DFT results

Compound, Symmetry, System, Theory, Remark, Result
La-Ag-Cu compound La2Ag3Cu2, C2/m, "neutral La-site vacancy, 28-atom cell", DFT (PBEsol), -, D(E) averaged from about 0.4 eV below to about 0.4 eV above EF 0.571 states/eV per atom
TaSiC2, Cm, "Ge incorporated on the C sublattice (site 5 of 8), 1 in 24", HSE12s, -, D(E) averaged from about 0.4 eV below to about 0.4 eV above EF 0.281 states/eV per atom
Y7LuAsP3Te4, Cm, close pair, HSE12, -, D(E) averaged from about 0.4 eV below to about 0.4 eV above EF 0.287 states/eV per atom
Pd5CuIn2, Pbam, -, HSEsol, -, D(E) averaged from about 0.4 eV below to about 0.4 eV above EF 0.238 states/eV per atom
calcium rhodium nickel germanide (Ca2RhNiGe2), P-4m2, "neutral Ni-site vacancy, 24-atom cell", DFT (PBEsol), -, D(E) averaged from about 0.4 eV below to about 0.4 eV above EF 0.701 states/eV per atom
Ru-Pt compound Ru6Pt, P-3m1, -, vdW-DF2, -, D(E) averaged from about 0.4 eV below to about 0.4 eV above EF 0.924 states/eV per atom
titanium sulfide (Ti5S4), I4/m, "Se incorporated on the S sublattice, 1 in 12", DFT-LDA, -, D(E) averaged from about 0.4 eV below to about 0.4 eV above EF 0.762 states/eV per atom
tantalum boride (Ta3B2), P4/mbm, "Ga incorporated on the B sublattice, 12.5% Ga", r2SCAN meta-GGA, "doubtful: the average over energy may be far from the value at the Fermi level itself, and can even change the other way", D(E) averaged from about 0.4 eV below to about 0.4 eV above EF 0.279 states/eV per atom
V-Mo compound V3Mo4, R-3, "Hf incorporated on the Mo sublattice (next to 2 Mo and 6 V), 1 in 16", r2SCAN meta-GGA, -, D(E) averaged from about 0.4 eV below to about 0.4 eV above EF 0.802 states/eV per atom
Ta-Nb-W-Co compound TaNb2WCo12, P3m1, "vanadium incorporated on the Nb sublattice (site 1 of 2), 1 in 6", HSE06 hybrid DFT, -, D(E) averaged from about 0.4 eV below to about 0.4 eV above EF 0.454 states/eV per atom
Fe-Ir-Au compound Fe16IrAu, C2/m, -, DFT (PBEsol), -, D(E) averaged from about 0.4 eV below to about 0.4 eV above EF 0.955 states/eV per atom; spin polarization ratio near the Fermi energy 6.43 %; maximum zone-centre phonon frequency ω_max of the modelled cell 317.3 cm-1; maximum local spin moment 2.458 μB; enthalpy of mixing ΔH_mix from the I4/mmm end members Fe8Ir and Fe8Au 11.98 meV atom⁻¹
hafnium gold zinc carbide (Hf4AuZnC2), P-6m2, -, r²SCAN+SOC, -, D(E) averaged from about 0.4 eV below to about 0.4 eV above EF 0.542 states/eV per atom